Computed values

1. missing nitrogen atom with 2 added hydrogen atoms near the interface of Si3N4 with the polar faces of Al0.25Ga0.75N, within amorphous Si3N4, 1.2 Å from interface 1 (Al0.25Ga0.75N (0001), metal face, against Si3N4): HISS (remark: one site in one model; a metastable level in HSE06; the defect moves or rebonds away from this site; the same calculation in HSE06 missed its lab check) thermodynamic charge transition level ε(+3/+2) referenced to the Al0.25Ga0.75N valence band maximum 2.50 eV